vdW-DF-cx predicts that a neutral nickel-site vacancy (V_Ni) in Ti₂CoNi₂Si₁₀ in No. 166 (45-atom simulation cell) has a DOS near EF (about ±0.4 eV) of 0.339 states/eV per atom. HISS gives a neutral O interstitial in LaCu4P3 in P4/mmm (32-atom cell) a DOS near EF (about ±0.4 eV) of 0.257 states/eV per atom. HSE06 predicts that the neutral boron interstitial (Bᵢ) in Hf₅IrNi₂ in No. 69 (32-atom simulation cell) has a DOS near EF (about ±0.4 eV) of 0.614 states/eV per atom. r²SCAN predicts that tin substituting for niobium (Sn_Nb) (next to 1 C and 5 N) in Ti₅Nb₃C₂N₆ in No. 6 (1 of 6 replaced) has a DOS near EF (about ±0.4 eV) of 0.406 states/eV per atom. WC gives Nb in No. 229 a DOS near EF (about ±0.4 eV) of 1.419 states/eV per atom. GGA-PBEsol predicts that V₃MnGa₂C₂ in No. 156 has a DOS near EF (about ±0.4 eV) of 0.651 states/eV per atom, a spin polarisation of the electronic states near the Fermi level of 8.43 % and a highest spin moment of any atom of 1.492 μ_B. GGA-PBEsol predicts that silver substituting for iridium (Ag_Ir) (next to 4 Ir and 8 Ta) in Ta₃WIr₄ in No. 47 (1 of 16 replaced) has a DOS near EF (about ±0.4 eV) of 0.625 states/eV per atom. SOGGA11 predicts that neutral antisite nickel on the scandium sublattice (Ni_Sc) in ScNi₃B₂ in No. 74 (36-atom simulation cell) has a DOS near EF (about ±0.4 eV) of 0.494 states/eV per atom. v2-sregTM predicts that RuPd2NiGe2 in P42/nmc has a DOS near EF (about ±0.4 eV) of 0.762 states/eV per atom. HISS predicts that gold substituting for palladium (Au_Pd) in LuPd₂Si₂ in No. 139 (1 of 10 replaced) has a DOS near EF (about ±0.4 eV) of 0.328 states/eV per atom. r²SCAN predicts that Sr₂LaRh₄Sb₃ in No. 21 has a DOS near EF (about ±0.4 eV) of 0.589 states/eV per atom. HSE06 predicts that a neutral barium-site vacancy (V_Ba) in Ba₂Rh₅Ge₄ in No. 69 (33-atom simulation cell) has a DOS near EF (about ±0.4 eV) of 0.305 states/eV per atom. GGA-PBEsol predicts that cobalt substituting for copper (Co_Cu) in Mg₃Y₂Cu in No. 166 (1 of 4 replaced) has a DOS near EF (about ±0.4 eV) of 0.969 states/eV per atom. SOGGA gives FeCo₂Pd₂ in No. 2 a DOS near EF (about ±0.4 eV) of 1.003 states/eV per atom, a spin polarisation of the electronic states near the Fermi level of -57.72 % and a highest spin moment of any atom of 2.752 μ_B. HISS gives aluminum substituting for silicon (Al_Si) in Nb₂Cr₃Si in No. 194 (1 of 6 replaced) a DOS near EF (about ±0.4 eV) of 0.290 states/eV per atom. r²SCAN predicts that indium substituting for aluminum (In_Al) (8-fold site) in HfMnIr₂Co₂Al₂ in No. 115 (1 of 8 replaced) has a DOS near EF (about ±0.4 eV) of 0.270 states/eV per atom, a spin polarisation of the electronic states near the Fermi level of 31.87 %, a cell spin magnetic moment of 20.35 μ_B and a highest spin moment of any atom of 3.489 μ_B. HSE06 predicts that MgAu₈Al₂ in No. 2 has a DOS near EF (about ±0.4 eV) of 0.199 states/eV per atom. GGA-PBEsol gives Zr₆AuSn in No. 200 a DOS near EF (about ±0.4 eV) of 0.829 states/eV per atom. GGA-PBEsol gives neutral antisite germanium on the tin sublattice (Ge_Sn) (next to 2 C) in Sn₂Si₆C₅Ge₃ in No. 6 (32-atom simulation cell) a DOS near EF (about ±0.4 eV) of 0.196 states/eV per atom. GGA-PBEsol gives SnGe₂Si₄ in No. 1 a DOS near EF (about ±0.4 eV) of 0.141 states/eV per atom. GGA-PBEsol predicts that TiNiAl3 in Cmcm has a DOS near EF (about ±0.4 eV) of 0.685 states/eV per atom. HSE12s predicts that neutral antisite copper on the nickel sublattice (Cu_Ni) in L21 Ni₂CuSb (32-atom simulation cell) has a DOS near EF (about ±0.4 eV) of 0.309 states/eV per atom. HSE06 predicts that a neutral Ti vacancy (next to 6 N) in Ti4NbCN4 in R-3m (40-atom cell) has a DOS near EF (about ±0.4 eV) of 0.256 states/eV per atom. GGA-PBEsol gives a neutral Nb vacancy (site 2 of 7) in Ta3Nb13 in Amm2 (32-atom cell) a DOS near EF (about ±0.4 eV) of 1.270 states/eV per atom.